First-principles data

(CH₃)₂NNH₂ adsorbed on Ir(111) with a precoverage of 2.9 PF₃ nm⁻², 1.03 nm² cell; rev-vdW-DF2; d_min(N–Ir), adsorbate N to surface Ir: 2.15 angstrom; r_max(C–N), adsorbate-internal bonds: 1.49 angstrom; intra-adsorbate N–N bond length: 1.50 angstrom